First-principles data

r2SCAN with semicore states gives an O atom (bonded to 1 In, 1 Ga and 2 Zn at 1.92 to 2.15 Å) in amorphous 1:2:1 indium-gallium-zinc oxide (defect-free, melt-quenched sample 6) (remark: such values missed their lab check; a learned potential made the glass; the sign means little, as η is near 1) a quadrupole coupling C_Q of ¹⁷O of 2.87 MHz. r2SCAN gives an O atom (bonded to 3 Ga; 3.76 Å from the defect) at interstitial H (charge +1; as a hydroxyl; nearest metals Ga at 2.4 Å, Zn at 2.6 Å, Ga at 2.7 Å, Ga at 2.9 Å and Zn at 3.0 Å) in amorphous 1:3:2 indium-gallium-zinc oxide (remark: such values missed their lab check; a learned potential made the glass) a quadrupole coupling C_Q of ¹⁷O of 4.65 MHz and a field-gradient asymmetry η of 0.55. HSE06 on r2SCAN geometries gives an O atom (bonded to 2 In, 1 Ga and 1 Zn; 3.53 Å from the defect) at an O vacancy with one H 3.5 Å away (charge -1; as H on metal; the missing O was bonded to 1 In and 3 Zn; the metals nearest to the vacant site are In at 1.6 Å, In at 1.8 Å, Zn at 2.0 Å, Zn at 3.6 Å and In at 3.9 Å) in a-InGaZnO4 model prepared by cooling at 270 K/ps (remark: such values missed their lab check; a learned potential made the glass; metals trap two of the electrons, and in HSE06 such forms are almost never as stable as charge +1; includes a lasting rearrangement of the glass) a quadrupole coupling C_Q of ¹⁷O of -3.77 MHz. r2SCAN predicts that an O atom (bonded to 2 In and 1 Ga; 3.86 Å from the defect) at interstitial H (charge +1; as a hydroxyl; nearest metals Ga at 2.4 Å, Ga at 2.5 Å, In at 2.6 Å, Ga at 2.9 Å and In at 3.3 Å) in amorphous In-Ga mixed oxide with a molar In-to-Ga ratio of 1:2 (remark: such values missed their lab check; a learned potential made the glass; includes a lasting rearrangement of the glass) has a quadrupole coupling C_Q of ¹⁷O of -4.77 MHz and a field-gradient asymmetry η of 0.59. r2SCAN gives an O atom (bonded to 2 Ga and 1 Zn; 3.74 Å from the defect) at an O vacancy holding one H (charge -1; as H on metal; the missing O was bonded to 1 In and 3 Zn; nearest metals In at 1.6 Å, Zn at 2.0 Å, Zn at 2.0 Å, Zn at 2.2 Å and Zn at 3.1 Å) in amorphous 2:1:3 indium-gallium-zinc oxide (remark: such values missed their lab check; a learned potential made the glass; it may ionize in a larger cell; metals trap two of the electrons, and in HSE06 such forms are almost never as stable as charge +1) a quadrupole coupling C_Q of ¹⁷O of 5.29 MHz and a field-gradient asymmetry η of 0.43. HSE06 on r2SCAN geometries predicts that an O atom (bonded to 3 In and 1 Zn; 2.77 Å from the defect) at an O vacancy holding two H (charge +2; as one H on metal and a hydroxyl; the missing O was bonded to 3 In and 1 Zn; nearest metals In at 2.1 Å, In at 2.3 Å, Zn at 2.3 Å, In at 2.6 Å and Ga at 3.3 Å) in amorphous 4:1:1 indium-gallium-zinc oxide (remark: such values missed their lab check; a learned potential made the glass) has a quadrupole coupling C_Q of ¹⁷O of 2.42 MHz. r2SCAN gives an O atom (bonded to 1 In, 1 Ga and 2 Zn; 3.04 Å from the defect) at an O vacancy holding one H (charge -1; as H on metal; the missing O was bonded to 1 In, 1 Ga and 1 Zn; nearest metals In at 1.8 Å, Zn at 2.1 Å, Ga at 2.3 Å, In at 3.2 Å and In at 3.3 Å) in amorphous 2:3:1 indium-gallium-zinc oxide (remark: such values missed their lab check; a learned potential made the glass; it may ionize in a larger cell; metals trap two of the electrons, and in HSE06 such forms are almost never as stable as charge +1; includes a lasting rearrangement of the glass) a quadrupole coupling C_Q of ¹⁷O of -2.58 MHz and a field-gradient asymmetry η of 0.71. HSE06 on r2SCAN geometries predicts that an O atom (bonded to 3 In and 1 Zn; 2.68 Å from the defect) at an O vacancy with one H 2.5 Å away (charge -1; as H on metal; the missing O was bonded to 3 In and 1 Ga; the metals nearest to the vacant site are Ga at 1.6 Å, In at 2.1 Å, In at 2.2 Å, In at 2.4 Å and In at 3.6 Å) in amorphous 10:1:1 indium-gallium-zinc oxide (remark: such values missed their lab check; a learned potential made the glass; the structure isn't a minimum in HSE06; metals trap two of the electrons, and in HSE06 such forms are almost never as stable as charge +1) has a quadrupole coupling C_Q of ¹⁷O of 1.39 MHz. LAK on r2SCAN geometries gives an O atom (bonded to 3 Ga and 1 Zn; 2.51 Å from the defect) at an O vacancy (charge 0; the missing O was bonded to 1 Ga and 3 Zn; nearest metals Zn at 1.6 Å, Zn at 1.6 Å, Zn at 1.9 Å, Ga at 2.2 Å and Ga at 3.2 Å) in amorphous Ga-Zn mixed oxide with a molar Ga-to-Zn ratio of 1:1 (remark: such values missed their lab check; a learned potential made the glass) a quadrupole coupling C_Q of ¹⁷O of 2.85 MHz. LAK on r2SCAN geometries gives an O atom (bonded to 2 In and 2 Ga; 2.29 Å from the defect) at an O vacancy (charge +2; the missing O was bonded to 1 In and 2 Ga; nearest metals Ga at 2.1 Å, In at 2.2 Å, Ga at 2.6 Å, Ga at 2.8 Å and In at 3.6 Å) in amorphous In-Ga mixed oxide with a molar In-to-Ga ratio of 2:1 (remark: such values missed their lab check; a learned potential made the glass; includes a lasting rearrangement of the glass) a quadrupole coupling C_Q of ¹⁷O of -2.92 MHz. HSE06 on r2SCAN geometries predicts that an O atom (bonded to 3 In; 2.74 Å from the defect) at interstitial H (charge -1; as H on metal; nearest metals In at 1.8 Å, In at 2.1 Å, In at 2.8 Å, In at 3.1 Å and In at 3.2 Å) in amorphous In-Zn mixed oxide with a molar In-to-Zn ratio of 5:1 (remark: such values missed their lab check; a learned potential made the glass; usually not the lowest form at this charge) has a quadrupole coupling C_Q of ¹⁷O of 6.22 MHz. r2SCAN predicts that an O atom (bonded to 2 Ga and 1 Zn; 2.60 Å from the defect) at interstitial H (charge -1; as H on metal; nearest metals Ga at 1.6 Å, Zn at 2.1 Å, Zn at 2.8 Å, Ga at 2.9 Å and Zn at 3.5 Å) in amorphous Ga-Zn mixed oxide with a molar Ga-to-Zn ratio of 2:1 (remark: such values missed their lab check; a learned potential made the glass; usually not the lowest form at this charge; includes a lasting rearrangement of the glass) has a quadrupole coupling C_Q of ¹⁷O of 4.44 MHz and a field-gradient asymmetry η of 0.85. LAK on r2SCAN geometries predicts that an O atom (bonded to 3 In and 1 Zn; 3.06 Å from the defect) at an O vacancy holding one H (charge +1; as H on metal; the missing O was bonded to 2 In and 1 Zn; nearest metals In at 2.0 Å, Zn at 2.1 Å, In at 2.1 Å, Zn at 2.9 Å and Ga at 3.6 Å) in amorphous 2:1:2 indium-gallium-zinc oxide (remark: such values missed their lab check; a learned potential made the glass) has a quadrupole coupling C_Q of ¹⁷O of -1.42 MHz. LAK on r2SCAN geometries gives an O atom (bonded to 1 Ga and 3 Zn at 1.88 to 2.07 Å) in amorphous Ga-Zn oxide (Ga:Zn = 1:5) (defect-free, quenched sample 6) (remark: such values missed their lab check; a learned potential made the glass; the sign means little, as η is near 1) a quadrupole coupling C_Q of ¹⁷O of 2.72 MHz. HSE06 on r2SCAN geometries gives an O atom (bonded to 3 In and 1 Zn; to 3 In without the defect; 3.33 Å from the defect) at an O vacancy (charge 0; the missing O was bonded to 3 In and 1 Zn; nearest metals In at 1.8 Å, In at 2.1 Å, Zn at 2.4 Å, In at 2.4 Å and Ga at 2.9 Å) in amorphous 3:1:1 indium-gallium-zinc oxide (remark: such values missed their lab check; a learned potential made the glass) a quadrupole coupling C_Q of ¹⁷O of 2.88 MHz. LAK on r2SCAN geometries predicts that an O atom (bonded to 2 In, 1 Ga and 1 Zn at 1.90 to 2.28 Å) (the lower in coupling of 2 such) in amorphous 3:2:1 indium-gallium-zinc oxide (defect-free, melt-quenched sample 5) (remark: such values missed their lab check; a learned potential made the glass) has a quadrupole coupling C_Q of ¹⁷O of -2.90 MHz.